Computed values

[r²SCAN molecular dynamics] GaN(0001) with an F to top-Ga ratio of 3:4, recoil ejection of Ga from the surface, surface-normal outward recoil, Ga with 3 Ga-N / 2 Ga-F bonds to the surface, 1.78 Å below the topmost atom, lateral cell 1.05 nm², 0 K (remark: not checked against measurements): outward kinetic energy left to the Ga once it has escaped (estimated after a recoil of 15.05 eV) = 1.43 eV